Al3Ir2PdZr3(10-10) surface (No. 189), thickness t = 12.3 Å by r²SCAN => surface energy 2.27 J/m²
AgBiMg(110) surface (No. 216), thickness t = 11.7 Å by r²SCAN+SOC (remark: doubtful: it includes the strain energy of another functional's geometry) => surface energy 0.54 J/m²
CoNiSi3Ta(11-20) surface (No. 160), thickness t = 3.9 Å by HSE (remark: doubtful: it includes the strain energy of another functional's geometry) => surface energy 2.10 J/m²
Ca2Rh(111) surface (No. 225), thickness t = 15.7 Å by HSEsol (remark: doubtful: it includes the strain energy of another functional's geometry) => surface energy 0.60 J/m²
Ge2YZn2(110) surface (No. 63), thickness t = 7.8 Å by rev-vdW-DF2 (remark: doubtful: it includes the strain energy of another functional's geometry) => surface energy 1.23 J/m²
SeTeY2(11-20) surface (No. 194), thickness t = 8.2 Å by GGA-PBEsol => surface energy 0.98 J/m²
As2CuMg2O8(001) surface (No. 2), thickness t = 6.2 Å by HSE => surface energy 0.39 J/m²
Au6GeSr(11-20) surface (No. 166), thickness t = 13.7 Å by PET-OMat-S (machine-learned potential) => surface energy 0.63 J/m²
CuGe2Pt3Sc3(10-10) surface (No. 189), thickness t = 17.0 Å by PET-MAD-S 1.6 (machine-learned potential) => surface energy 1.87 J/m²
Cl6InLi2Rb(11-20) surface (No. 148), thickness t = 12.7 Å by GGA-PBEsol => surface energy 0.21 J/m²
Ca3Pt4Ga2 (C2/m), (010) surface, 6.4 Å film by SevenNet-l3i5 (machine-learned potential) => surface energy 0.87 J/m²
AlB2-type HfB2 (P6/mmm), (10-11) surface, 14.9 Å film by r²SCAN+SOC (remark: doubtful: it includes the strain energy of another functional's geometry) => surface energy 3.05 J/m²
Ge2Ir2U(100) surface (No. 129), thickness t = 4.1 Å by HSE (remark: not the ground state; doubtful: it includes the strain energy of another functional's geometry) => surface energy 1.45 J/m²
CrMo4W4(100) surface (No. 69), thickness t = 8.8 Å by GGA-PBEsol => surface energy 3.29 J/m²
IrLa3Pd2Sn3(10-10) surface (No. 189), thickness t = 19.6 Å by r²SCAN+SOC (remark: doubtful: it includes the strain energy of another functional's geometry) => surface energy 1.09 J/m²
Ge2STe2(100) surface (No. 36), thickness t = 7.7 Å by r²SCAN (remark: doubtful: it includes the strain energy of another functional's geometry) => surface energy 0.12 J/m²
RuSc2Sn(110) surface (No. 123), thickness t = 9.1 Å by HSE (remark: doubtful: it includes the strain energy of another functional's geometry) => surface energy 1.50 J/m²
Ca2NBr (R-3m), (11-20) surface, 5.5 Å film by rSCAN (remark: doubtful: it includes the strain energy of another functional's geometry) => surface energy 0.98 J/m²
Sr2Sb2Te (I4/mmm), (101) surface, 4.2 Å film by GGA-PBEsol => surface energy 0.42 J/m²
Co4Pt3Ni (Immm), (010) surface, 5.6 Å film by GGA-PBEsol => surface energy 2.63 J/m²
Mo3Ti(010) surface (No. 65), thickness t = 4.5 Å by r²SCAN => surface energy 2.73 J/m²
TiTa4Mn5 (P4/mmm), (110) surface, 8.5 Å film by GGA-PBEsol => surface energy 3.12 J/m²
Pt8Sn(001) surface (No. 139), thickness t = 7.9 Å by r²SCAN+SOC (remark: doubtful: it includes the strain energy of another functional's geometry) => surface energy 1.79 J/m²
Ag3Ca2In2(100) surface (No. 12), thickness t = 10.2 Å by DFT-LDA (remark: doubtful: it includes the strain energy of another functional's geometry) => surface energy 0.92 J/m²